When Bi substituting for Sn (next to 3 Si and 1 Sn) in ordered Sn0.25Ge0.375Si0.375 [P1] (site fraction 1/8) is calculated with r2SCAN+rVV10 (remark: doubtful), the energy of substitution is 1.12 eV.
We ran PET-MAD-S 1.6 (machine-learned potential) on Ti substituting for Mg in C15 MgZn2 [Fd-3m] (1 in 8) and found that its energy of substitution is -0.19 eV.
When Bi substituting for W (next to 6 S) in S1 Se1 W1 [P-6m2] (site fraction 1/8) is calculated with optB88-vdW (remark: doubtful: it includes the strain energy of another functional's geometry), the energy of substitution is 5.29 eV.
We ran PBE on a Si substitutional in diamond (C) (site fraction 1/54) (remark: doubtful: it includes the strain energy of another functional's geometry) and found that its energy of substitution is 4.23 eV.
When Ag substituting for Cd (site 2 of 2) in Cd2 Mg1 O6 Zn3 [P3m1] (site fraction 1/6) is calculated with PET-OMat-S (machine-learned potential), the energy of substitution is 2.45 eV.
We ran PBEsol on Sn substituting for Ga in Ag1 Ga1 Te2 [I-42d] (site fraction 1/8) (remark: doubtful) and found that its energy of substitution is 0.93 eV.
We ran MACE-MPA-0 (machine-learned potential) on Cu substituting for Pt in Pt2 Si1 [I4/mmm] (site fraction 1/16) (remark: doubtful: it relaxed to a cell whose proportions differ from the given one's by over 8%) and found that its energy of substitution is 1.08 eV.
When W substituting for Ti in ordered Zr0.5Ti0.5N [R-3m] (site fraction 1/7) is calculated with MACE-MPA-0 (machine-learned potential), the energy of substitution is 2.90 eV.
When Cd substituting for Li in Cu1 Li2 P1 [P63/mmc] (site fraction 1/16) is calculated with PBEsol (remark: doubtful: it includes the strain energy of another functional's geometry), the energy of substitution is 1.87 eV.
When P substituting for Ge in Si2CGe [P3m1] (1 in 9) is calculated with LAK (remark: doubtful: it includes the strain energy of another functional's geometry), the energy of substitution is -0.84 eV.
When O substituting for N (site 4 of 5) in ordered Sc0.4In0.4Ga0.2N [Cm] (site fraction 1/15) is calculated with r2SCAN, the energy of substitution is -1.69 eV.
We ran MACE-MPA-0 (machine-learned potential) on Mg substituting for Bi in a sheet of BiSbSe3 (1 in 4) and found that its energy of substitution is -1.57 eV.
We ran PET-MAD-S 1.6 (machine-learned potential) on Sb substituting for Mg (site 1 of 2) in ordered Mg0.5Zn0.5O [P3m1] (site fraction 1/8) and found that its energy of substitution is 6.00 eV.
We ran r2SCAN on Pt substituting for Ni in Mo1 Ni1 P1 [P-62m] (site fraction 1/9) (remark: doubtful: it includes the strain energy of another functional's geometry) and found that its energy of substitution is 0.85 eV.
When P substituting for S in Pt3 S2 Se8 Zr2 [P-3m1] (site fraction 1/6) is calculated with PBE+D3(BJ), the energy of substitution is 1.84 eV.
When As substituting for Ge in Ge1 Si11 [P3m1] (site fraction 1/4) is calculated with MACE-MPA-0 (machine-learned potential), the energy of substitution is -0.04 eV.